First-principles data

r2SCAN+rVV10 gives Rb$_{3}$KAg$_{2}$P$_{2}$ (rubidium potassium silver phosphide) (Pm) a Rb 4p PDOS per atom integrated over occupied states of 6.0, an occupied Rb 4p band centre relative to the VBM of -11.98 eV, a K 3p PDOS per atom integrated over occupied states of 6.0, an occupied K 3p band centre relative to the VBM of -14.83 eV, an Ag 4d PDOS per atom integrated over occupied states of 9.8 and an occupied Ag 4d band centre relative to the VBM of -4.09 eV.
r2SCAN predicts that ZrSbSe (Immm) has a Zr 4d PDOS per atom integrated over occupied states of 2.9, a DOS-weighted average of E − E$_{F}$ over occupied Zr 4d states of -2.69 eV, a Sb 5s PDOS per atom integrated over occupied states of 1.6, a DOS-weighted average of E − E$_{F}$ over occupied Sb 5s states of -9.52 eV, a Sb 5p PDOS per atom integrated over occupied states of 3.4 and a DOS-weighted average of E − E$_{F}$ over occupied Sb 5p states of -2.98 eV.
r2SCAN predicts that Ni$_{3}$Sn$_{2}$As$_{2}$ (nickel tin arsenide) (R$\bar{3}$m) has an As 4s PDOS per atom integrated over occupied states of 1.7, a DOS-weighted average of E − E$_{F}$ over occupied As 4s states of -11.11 eV, an As 4p PDOS per atom integrated over occupied states of 3.6 and a DOS-weighted average of E − E$_{F}$ over occupied As 4p states of -3.62 eV.
r2SCAN gives Sc$_{2}$MgGaN (scandium magnesium gallium nitride) (P4/mmm) a Sc 3d PDOS per atom integrated over occupied states of 1.7, a DOS-weighted average of E − E$_{F}$ over occupied Sc 3d states of -2.43 eV, a Ga 4s PDOS per atom integrated over occupied states of 1.3, a DOS-weighted average of E − E$_{F}$ over occupied Ga 4s states of -6.40 eV, a Ga 4p PDOS per atom integrated over occupied states of 3.1 and a DOS-weighted average of E − E$_{F}$ over occupied Ga 4p states of -1.73 eV.
r2SCAN+rVV10 gives Sr$_{6}$PtAs$_{2}$N (P2$_{1}$/c) a N 2p PDOS per atom integrated over occupied states of 4.8 and an occupied N 2p band centre relative to the VBM of -2.01 eV.
r2SCAN+rVV10 predicts that LaPtSb (lanthanum platinum antimonide) (P6$_{3}$/mmc) has a La 5d PDOS per atom integrated over occupied states of 2.0, a DOS-weighted average of E − E$_{F}$ over occupied La 5d states of -2.97 eV, a La 4f PDOS per atom integrated over occupied states of 0.2, a DOS-weighted average of E − E$_{F}$ over occupied La 4f states of -2.05 eV, a Pt 5d PDOS per atom integrated over occupied states of 9.1 and a DOS-weighted average of E − E$_{F}$ over occupied Pt 5d states of -3.46 eV.
r2SCAN+U gives Ba3NpPu2O9 (P-3m1) a Ba 5p PDOS per atom integrated over occupied states of 5.9, an occupied Ba 5p band centre relative to the VBM of -13.25 eV, a Np 6d PDOS per atom integrated over occupied states of 1.5, an occupied Np 6d band centre relative to the VBM of -4.19 eV, a Np 5f PDOS per atom integrated over occupied states of 3.8 and an occupied Np 5f band centre relative to the VBM of -0.89 eV.
r2SCAN+rVV10 gives Rb2NaLaBr6 (P21/c) a Rb 4p PDOS per atom integrated over occupied states of 6.0, an occupied Rb 4p band centre relative to the VBM of -8.70 eV, a La 5d PDOS per atom integrated over occupied states of 1.6, a La 4f PDOS per atom integrated over occupied states of 0.2, an occupied La 4f band centre relative to the VBM of -0.40 eV and a Br 4p PDOS per atom integrated over occupied states of 5.6.
r2SCAN gives intermetallic YScNi (P2$_{1}$/m) an Y 4d PDOS per atom integrated over occupied states of 2.2, a DOS-weighted average of E − E$_{F}$ over occupied Y 4d states of -1.52 eV, a Sc 3d PDOS per atom integrated over occupied states of 1.9, a DOS-weighted average of E − E$_{F}$ over occupied Sc 3d states of -1.38 eV, a Ni 3d PDOS per atom integrated over occupied states of 8.9 and a DOS-weighted average of E − E$_{F}$ over occupied Ni 3d states of -1.96 eV.
r2SCAN gives Pd5AuAl3 (P63/mcm) a Pd 4d PDOS per atom integrated over occupied states of 9.4, a DOS-weighted average of E − E$_{F}$ over occupied Pd 4d states of -3.46 eV, an Au 5d PDOS per atom integrated over occupied states of 9.6, a DOS-weighted average of E − E$_{F}$ over occupied Au 5d states of -5.12 eV, an Al 3p PDOS per atom integrated over occupied states of 2.1 and a DOS-weighted average of E − E$_{F}$ over occupied Al 3p states of -3.95 eV.
r2SCAN+U+rVV10 predicts that Tl$_{2}$NiMn$_{2}$O$_{6}$ (thallium nickel manganese oxide) (R$\bar{3}$) has a Mn 3d PDOS per atom integrated over occupied states of 4.8, an occupied Mn 3d band centre relative to the VBM of -4.72 eV, an O 2p PDOS per atom integrated over occupied states of 5.0 and an occupied O 2p band centre relative to the VBM of -3.77 eV.
r2SCAN gives Gd$_{2}$YIrAu$_{2}$In$_{3}$ (Amm2) an Ir 5d PDOS per atom integrated over occupied states of 8.1, a DOS-weighted average of E − E$_{F}$ over occupied Ir 5d states of -2.31 eV, an Au 5d PDOS per atom integrated over occupied states of 9.5, a DOS-weighted average of E − E$_{F}$ over occupied Au 5d states of -5.10 eV, an In 5s PDOS per atom integrated over occupied states of 1.2 and a DOS-weighted average of E − E$_{F}$ over occupied In 5s states of -5.86 eV.